Simulation summary

cubic Ca₂AgSi (space group Fm3̄m, No. 225) by HSE => lowest zone-center optical phonon frequency (negative if imaginary) 77.40 cm^-1
monoclinic Mo₅Al (space group P2/m, No. 10) by GGA-PBEsol => mean atomic volume 15.1 Å³/atom
orthorhombic LaYPt₂ (space group Amm2, No. 38), +1.6% (001) biaxial strain by GGA-PBEsol (remark: without LO-TO splitting) => ω_max(Γ) 155 cm^-1
cubic Rb₂AgIrF₆ (space group Fm3̄m, No. 225) by TASK => computed bandgap 2.63 eV
ZnCdHg3STe4 (space group Cm) by GGA-PBEsol => G_VRH 15.85 GPa, modulus of elasticity (Hill average) 42.64 GPa, highest Γ-point phonon frequency of the simulation cell 260.1 cm^-1, ΔE_mix vs. Cm Cd₂Hg₃STe₄ and Cm Zn₂Hg₃STe₄ 2.182 meV atom⁻¹, Poisson's ratio (Voigt–Reuss–Hill average) 0.345, longitudinal sound velocity v_l (polycrystalline) 3.076 km/s
wurtzite SiC, shear strain of +4.5% between the [11̄00] and [112̄0] directions by r2SCAN+D4 => strain energy per atom 13.93 meV atom⁻¹, σ_shear 9.654 GPa
monoclinic Pb₆S₅ (space group C2/m, No. 12) by HSE (remark: without LO-TO splitting) => ω_max(Γ) 228 cm^-1
BaIrGe2 (space group R-3m) by MACE-MPA-0 (machine-learned potential) => mean atomic volume 23.7 Å³/atom
trigonal CsAgHfF₆ (space group P312, No. 149) by r²SCAN => average electron effective mass 0.69 m0
tetragonal MoNi₂Al₃ (space group P4/mmm, No. 123) by GGA-PBEsol => density of states within about 0.2 eV of the Fermi energy 0.480 states/eV per atom, G_VRH 74.48 GPa, modulus of elasticity (Hill average) 196.3 GPa, single-crystal elastic constant C11 265.2 GPa, single-crystal elastic constant C12 135.4 GPa, single-crystal elastic constant C13 150.8 GPa
tetragonal Hf₂PdAg₃ (space group P4mm, No. 99) by r²SCAN => phonon contribution to the basal-plane electrical resistivity at room temperature 31.04 micro-ohm cm, 300 K lattice-scattering resistivity along c 95.63 micro-ohm cm, electron-phonon coupling strength λ 0.395, average distance an electron travels between collisions at room temperature 7.156 nm
tetragonal TaAl (space group P4/nmm, No. 129) by r2SCAN+SOC => density of states within about 0.2 eV of the Fermi energy 0.582 states/eV per atom, average Fermi velocity 4.840 10⁵ m/s